Simulation summary

Ta (Im-3m), free-standing 1.17 nm thick (110) film, 5 atomic layers, with 6.5 N atoms/nm² adsorbed in an ordered layer on the top face, 300 K, current along [1-1-1] by PBEsol + non-self-consistent spin-orbit coupling on rescaled r²SCAN geometries (remark: not checked against measurements) => Sharvin conductance per width GSh/W at a Fermi-level offset of -0.2 eV 15.8 G₀/nm, Sharvin conductance per width GSh/W at a Fermi-level offset of -0.1 eV 15.6 G₀/nm, Sharvin conductance per width GSh/W at a Fermi-level offset of +0.1 eV 14.5 G₀/nm, Sharvin conductance per width GSh/W at a Fermi-level offset of +0.2 eV 14.0 G₀/nm
gas-phase reaction TiCl4 → TiCl3 + Cl by a collision-limit estimate on ωB97M-V//PBE0-D3(BJ) with Lindemann falloff (remark: not checked against measurements) => log10 of the upper-bound rate coefficient in s⁻¹ (300 °C, 100 Pa N₂ buffer gas) -15.8
product complex of the gas-phase ligand exchange TiI4 + Al(N(CH3)2)3 → Ti(N(CH3)2)I3 + Al(N(CH3)2)2I, multiplicity = 1 by PBE0-D3(BJ)//ωB97X-D3(BJ) (remark: not checked against measurements) => enthalpy change from the free reactants at 298 K -169.5 kJ/mol
(dimethylamino)trimethylsilane adsorbed on clean Mo(110), molecular adsorption, coverage 0.89 nm⁻² by rev-vdW-DF2 (remark: the same calculation in r2SCAN+rVV10 missed its lab check; at best metastable, as a reacted form is lower in r2SCAN+rVV10) => binding energy to the surface (negative if bound) -1.11 eV
β-Si₃N₄(0001) with 6.0 NH₂/nm² and 6.0 NH/nm², band of the symmetric C-H stretch of CH3 bonded to C (mixed with the antisymmetric C-H stretch of CH3 bonded to O; 2 modes per cell) at the reacting site after the step N-H* + Hf(MeCp)2Me(OMe) → N-Hf(MeCp)2(OMe)* + CH4, supercell cross-section 1.5 nm² by r²SCAN+rVV10 (remark: not checked against measurements; the product may have lower forms) => infrared band strength per cell for out-of-plane polarisation 14 km/mol
otherwise clean Ge(001)-2×1, reaction In(CH3)2* → InCH3* + CH3* (decomposition of an adsorbed fragment; the group's CH3 moves to a surface Ge atom that is bonded to its site, and its In atom bonds to a surface Ge atom that is two bonds from its site) at neighbouring atoms of two dimers in one row (Ge-In(CH3)2 and Ge-CH3), 2.56 nm² cell by r²SCAN+rVV10 (remark: this method missed its lab check on barriers; a lower path may exist; the surface rearranged as it relaxed) => reaction barrier 0.70 eV, activation energy for the back reaction 1.64 eV
a-SiO₂ slab with 4.1 surface OH per nm², reaction [C5H13O2Si]* + Ru(chd)(CO)3 → [C5H13O2Si]Ru(chd)(CO)2* + CO (Ru(chd)(CO)3 = tricarbonyl(1,3-cyclohexadiene)ruthenium) at a full inhibitor layer of trimethoxy(propyl)silane (bound by Si(nPr)(OMe)3 + H* → SiC5H13O2* + CH4O; 2.8 per nm²), 1.45 nm² supercell, gas pressure 10 Pa by transition-state theory on optB88-vdW//r²SCAN+rVV10 (remark: not checked against measurements; an unconfirmed saddle; one patch of a glass that a learned potential made; the slab has a lower form; with estimated vibrations) => activation energy for reaction out of the adsorbed state from the Arrhenius equation at 250 °C 1.92 eV, log10(k/s⁻¹) from the adsorbed state at 250 °C -4.5, log10 of the reverse rate constant in s⁻¹ at 250 °C 8.1, log10 of the reaction probability at 250 °C -16.2
monoclinic HfO₂ of space group P21/c doped with Al (6.25% of cation sites) and Sc (6.25% of cation sites), compensated by vacancies on 3.12% of O sites, fully relaxed, single Hf₂₈Al₂Sc₂O₆₂ SQS by r²SCAN+rVV10 (remark: not checked against measurements) => energy relative to the polar orthorhombic Pca2_1 phase -40.9 meV per formula unit
[Zn(SO₄)(H₂O)₅](aq), octahedral, singlet, ligand bound by 1 sulfuryl O; ligand, in any protonation state: sulfate by ωB97M-V/SMD//B3LYP-D4 with 12 explicit outer waters => total IAO charge of the explicit outer hydration shell 0.15 e
atomic N on hydroxylated m-HfO₂(001) (7.6 bridging OH/nm²), surface concentration 0.95E14 cm-2 by HSE06-D3//r²SCAN+rVV10 (remark: not checked against measurements; a bond of the surface opens) => binding energy to the surface (negative if bound) -1.65 eV, E_ads (vs. ½ N₂) 3.25 eV
Mg₅Hg₃ (P6₃/mcm, #193), relaxed using the r2SCAN functional by HSE06 => areal ballistic conductance for transport normal to the (0001) plane 0.469 ×10¹⁵ S/m², areal ballistic conductance for transport normal to the (101̄0) plane 0.416 ×10¹⁵ S/m², areal ballistic conductance for transport normal to the (112̄0) plane 0.416 ×10¹⁵ S/m², areal ballistic conductance for transport normal to the (101̄1) plane 0.461 ×10¹⁵ S/m²
gaseous Si(NsBu2)⁺, singlet, cation of: (di-sec-butylamido)silicon by ωB97X-D3(BJ) => energy of zero-point vibrations 6.920 eV
Cl substituting for Ru at the Σ5 (310)[001] symmetric tilt grain boundary in CsCl-type RuAl, 1.18 solute atoms per nm² by r²SCAN (remark: not checked against measurements) => lowest segregation energy relative to the same kind of site in bulk RuAl (negative if bound) -1.83 eV
gaseous Ru(CO)3(OH2), name: aquatricarbonylruthenium by B2GP-PLYP-D3(BJ)//ωB97X-D3(BJ) (remark: not checked against measurements) => vertical ionization energy 8.07 eV, AIE 7.25 eV, vertical electron affinity 0.52 eV, adiabatic electron affinity (anion is a weakly bound complex of fragments) 1.32 eV, vertical detachment energy (VDE) of the anion as a loosely bound fragment complex 2.64 eV
gas-phase reaction Ga(iPr-fmd) → Ga + iPr-fmd, iPr-fmd: N,N'-diisopropylformamidinato by CCSD(T)//PBE0-D3(BJ) (remark: not checked against measurements) => ΔH_diss(298 K) of the bond 354.5 kJ/mol
CH₃C(C)C(CH)CH₃* → CH₃C(C)C(C)CH₃* + H* on Ru(101̄1) by rev-vdW-DF2 (remark: not checked against measurements) => reaction energy with each species adsorbed separately -0.52 eV
InGaZnO₄ (amorphous, low density, 5.24 g/cm³), H atom (neighbours Ga at 1.59 Å (which has 3 O), Zn at 2.03 Å (3 O); nearest O at 2.82 and 2.86 Å) at an O vacancy holding two H (charge +2; as one H on metal and a hydroxyl; the missing O was bonded to 2 Ga and 1 Zn; nearest metals Ga at 1.8 Å, Zn at 2.0 Å, Ga at 2.7 Å, Zn at 3.1 Å and Zn at 3.6 Å) by HSE06 on r²SCAN geometries (remark: such values missed their lab check, which had only other elements; a learned potential made the glass) => ²H quadrupole coupling constant C_Q 0.073 MHz, quadrupole asymmetry parameter η 0.17
amorphous indium gallium oxide with an atomic In:Ga ratio of 1:2, O atom (bonded to 3 Ga at 1.83 to 2.06 Å), quenched sample no. 2, free of defects by LAK on r²SCAN geometries (remark: such values missed their lab check; a learned potential made the glass) => NQCC C_Q for ¹⁷O 4.81 MHz
the reaction CC(O)CHCO* → OCCHCO* + C* on Co(0001) by rev-vdW-DF2 (remark: this method missed its lab check) => activation energy (Ea) relative to the adsorbed reactant state 0.62 eV
bare Rh(111), surface Rh atom (bonded to 9 Rh, and to P and Cl of the adsorbate; 0.2 Å above the adsorbate-free surface's top heavy atom) beside reacted PCl3 (split into P (on Rh) and 3 × Cl (on Rh)), coverage 1.01 per nm² by r²SCAN on r²SCAN+rVV10 geometries (remark: other products may be lower) => atoms-in-molecules (AIM) charge on Rh in the ground state 0.03 e, Bader charge on Rh in the core-hole state, including the charge of the hole -0.08 e
a parallel bilayer of ZrSe2 on GaSe with its upper layer shifted 5/6 of the cell's long diagonal from AbbA AbC stacking, sites lettered from the bottom, anions in capitals, strained to a common lattice, AbbA BcA is at 1/3 by r²SCAN+rVV10 (remark: not checked against measurements) => total-energy difference E_tot − E_tot(AbbA BcA) 49.95 meV per unit cell, interlayer spacing d (between the facing atomic planes) 3.553 Å, out-of-plane potential difference (top minus bottom, in vacuum) -108.8 mV
tungsten carbide (P6̄m2, #187), Cu diffusion by exchange with a vacancy, substituting for W, as a complex with a vacant W site by optB86b-vdW on r²SCAN geometries (remark: the same calculation in r2SCAN missed its lab check) => diffusion activation energy at constant vacancy concentration 2.69 eV
gas-phase ligand exchange Ir(Me-amd)(CO)2 + BH3 → IrH(CO)2 + BH2N(C(CH3)(NCH3))(CH3), Me-amd: N,N'-dimethylacetamidinate by ωB97X-D3(BJ) => singlet TS entropy with respect to the isolated reactants (step 2 of 2, 298 K, 1 bar) -180.8 J/(mol K), zero-point energy contribution to the transition-state enthalpy relative to the separated reactants (singlet pathway, step 2 of 2) 14.5 kJ/mol
an isolated pair of neutral Si and Y atoms, lowest electronic state found, relative to the separate atoms by scalar-relativistic CCSD(T) (remark: not checked against measurements; less sure, as one determinant describes the pair poorly) => V(r = 1.5 Å) 13.49 eV, V(r = 1.6 Å) 8.533 eV
short-circuited Pt(001)/BaTiO₃(001)/Pt(001) capacitor with a tetragonal P4mm film, 17 cation planes thick, ending in BaO, at -3% biaxial strain, fcc Pt strained to fit the film, single domain by LDA on r²SCAN+rVV10 geometries (remark: the same calculation in HSE06 missed its lab check; an interface reacted) => electron barrier height for polarization directed away from the interface 0.30 eV, n-type SBH (polarization into the interface) 0.55 eV, p-type SBH (polarization away from the interface) 1.53 eV, Schottky barrier for holes ΦBp (P toward the contact) 1.28 eV
In₃AlAs₄ (P4̄3m, #215), O_As, ordered alloy, under the most favorable growth conditions for the defect, Δμ_O = -5.29 eV and Δμ_As = -0.72 eV relative to the elemental phases by r²SCAN+rVV10 with HSE06 band edges (remark: not checked against measurements) => E_f(q = +1, EF = E_VBM) 2.80 eV, E_f(q = 0, EF = E_VBM) 3.61 eV, E_f(q = -1, EF = E_VBM) 4.30 eV, E_f(q = -2, EF = E_VBM) 6.18 eV, energy of defect formation with the Fermi level at the gap centre 3.32 eV
L12 Pt3Sn (Pm-3m), r2SCAN structure by r²SCAN + Boltzmann transport with a constant mean free path (remark: this method missed its lab check; the lattice has imaginary phonons at 295 K in one or more functionals; the mean Hall coefficient's sign depends on the scattering that is assumed; the bands' parts of the mean Hall coefficient nearly cancel, so unequal scattering could change even its sign) => weak-field ordinary Hall coefficient at 295 K 2.97 ×10⁻¹⁰ m³/C
boron arsenide (F4̄3m, #216), perfect a/2⟨110⟩ edge dislocation with a ⟨110⟩ line on {001}, Burgers vector 1/2⟨110⟩, line along ⟨110⟩, glide plane (001), core structure: 5/7 ring, dipole array with cores 16 Å apart by r²SCAN (remark: not checked against measurements; depends a little on where the elastic correction puts the line; the crystal between the cell's cores is strongly sheared) => E_core (rc = b, mean of As and B cores) 0.309 eV/Å
thermal ALD recipe for NiSi₂ that doses Ni(Me-amd)2 and then Si₃H₈ onto the Si-terminated NiSi₂(111) substrate, doses: 10 Pa for 2 s then 100 Pa for 10 s, with 5 s purges, Me-amd: N,N'-dimethylacetamidinate by a mean-field microkinetic model on rev-vdW-DF2 (worse than guessing on published processes) (remark: this model missed its lab check; growth from the precursor alone may be false; the precursor already loosens a ligand as it lands; the model has no sink for the precursor's carbon, so any that stays limits growth; saturation is unsure, as dense layers rebuild the surface; unlimited, CVD-like growth from an endless supply of gas, with solid C favoured; the amount may depend on the film's assumed reach) => net Ni growth per cycle at 300 °C 46 atoms/nm², net Si growth per cycle at 300 °C 92 atoms/nm², net Ni growth per cycle at 400 °C 60 atoms/nm², net Si growth per cycle at 400 °C 120 atoms/nm²
gas-phase dissociative ionization e⁻ + InH(OEt) → In(OEt)⁺ + H + 2 e⁻ by r²SCAN-D4//ωB97X-D3(BJ) (remark: not checked against measurements) => minimum energy thermochemically required for the reaction at 0 K 9.16 eV
a-Al₂O₃ slab with 7.2 surface OH per nm², inhibitor layer of methoxytrimethylsilane (bound by SiMe3(OMe) + H* → SiC3H9* + CH4O), simulation cell cross-section 1.11 nm² by ωB97M-V//r²SCAN+rVV10 (remark: r2SCAN+rVV10 missed its lab check on layers' densities and losses; one patch of a glass that a learned potential made; sensitive to the site; the slab has a lower form; this layer may not form) => saturation uptake per unit area, until sites run out or further molecules gain over 0.5 eV less than the first 2.7 molecules per nm²
otherwise H-passivated Si(110) surface, reaction SiCl4(g) → SiCl3* + Cl* (dissociative adsorption) at two top atoms that surface each other across a trough (bare Si and bare Si), periodic surface cell, 1.25 nm² by RPBE//r²SCAN+rVV10 (remark: not checked against measurements) => E_ads before reaction (negative = bound) 0.20 eV, E_rxn (product vs. separated reactants) -1.25 eV